Simulation summary

At the GGA-PBEsol level, the (010) facet of Si2TiZr in Pmc2_1 (10.3 Å film) shows a mean nearest-neighbour (NN) spacing of 2.507 Å, a distance between the top and bottom atomic planes of the slab of 9.259 Å and a shortest nearest-neighbor distance of 2.375 Å.
At the GGA-PBE level, the (100) facet of As2BaCoMn in I-4m2 (6.0 Å film) shows a mean nearest-neighbour (NN) spacing of 2.547 Å, a distance between the top and bottom atomic planes of the slab of 4.602 Å and a shortest nearest-neighbor distance of 2.249 Å.
At the PBE+D3(BJ) level, a sheet of 12R-PbI2 in R-3m (2 layers) shows a mean nearest-neighbour (NN) spacing of 3.240 Å, a height difference Δz between the highest and lowest atoms of 10.88 Å and an average spacing between neighboring layers of 7.058 Å.
According to r2SCAN meta-GGA, the (010) facet of Cd2MgSeTe2 in Cm (11.2 Å film) has a mean nearest-neighbour (NN) spacing of 2.653 Å, a distance between the top and bottom atomic planes of the slab of 9.609 Å and a shortest nearest-neighbor distance of 2.496 Å.
At the PBE+D3(BJ) level, a sheet of TiSnS2Se2 in P2/m (2 layers) shows a mean nearest-neighbour (NN) spacing of 2.519 Å, a height difference Δz between the highest and lowest atoms of 9.126 Å and an average spacing between neighboring layers of 5.869 Å.
At the GGA-PBE level, the (10-10) facet of FePd in R-3m (6.3 Å film) shows a mean nearest-neighbour (NN) spacing of 2.531 Å, a distance between the top and bottom atomic planes of the slab of 5.108 Å and a shortest nearest-neighbor distance of 2.412 Å.
According to r2SCAN meta-GGA, the (010) facet of Al2Se3 in Cc (6.7 Å film) has a mean nearest-neighbour (NN) spacing of 2.386 Å, a distance between the top and bottom atomic planes of the slab of 4.136 Å and a shortest nearest-neighbor distance of 2.359 Å.
According to GGA-PBE, a (100)-oriented slab of CdHf4Pt (about 12 Å thick ({001} on the underlying tetragonal axes), with Nb for the outermost Hf) has a mean nearest-neighbour (NN) spacing of 2.777 Å, a height difference Δz between the highest and lowest atoms of 9.246 Å and a distance from a substituent to the closest unsubstituted atom of the slab of 2.643 Å.